Simulation summary

DFT-LDA gives Ag₂Cd in I4/mmm a density of states within about 0.2 eV of the Fermi energy of 0.269 states/eV per atom.
PBE+rVV10L gives HgSbTe2 in P-6m2 (remark: doubtful) a density of states within about 0.2 eV of the Fermi energy of 0.822 states/eV per atom and a ⟨v_F⟩ of 3.184 10⁵ m/s.
GGA-PBEsol predicts that CoHfSi₄ in Amm2 has a density of states within about 0.2 eV of the Fermi energy of 0.511 states/eV per atom.
vdW-DF-C09 gives HfSi₄Ti₂Zr in Pmmm (P = 3 GPa) a density of states within about 0.2 eV of the Fermi energy of 0.499 states/eV per atom.
GGA-PBEsol predicts that C₅Mo₄W in Amm2 ((001) in-plane biaxial strain of +1.6%, no out-of-plane cell relaxation) has a density of states within about 0.2 eV of the Fermi energy of 0.209 states/eV per atom, an energy relative to the unstrained structure of 15.12 meV/atom and a half-trace of the in-plane stress tensor (compression negative) of 14.37 GPa.
GGA-PBEsol gives NbTi3Si2Ge2 in Pmmm (at 2.5 GPa) a density of states within about 0.2 eV of the Fermi energy of 0.602 states/eV per atom.
DFT-LDA gives rock-salt InSb in Fm-3m a density of states within about 0.2 eV of the Fermi energy of 0.615 states/eV per atom and a ⟨v_F⟩ of 10.21 10⁵ m/s.
DFT-LDA gives Al₂CoRu in P4/mmm ([110] axis strained uniaxially by +2%) a density of states within about 0.2 eV of the Fermi energy of 0.582 states/eV per atom and a ⟨v_F⟩ of 4.111 10⁵ m/s.